| formula | space group | system | functional | surface energy γ [J/m2] |
|---|---|---|---|---|
| Y2AgCd | P4/mmm, tetragonal | (103)-oriented surface | r2SCAN | 1.17 |
| SrAg2SnS4 | I222, orthorhombic | (010)-oriented surface | r2SCAN | 0.24 |